Simulation summary

We ran HSE06 hybrid DFT on TaNb2Ni2Al7 (Cm) (-3% uniaxial strain along [010]) and found that its mean density of states in a window of roughly ±0.4 eV centred on E_F is 0.379 states/eV per atom.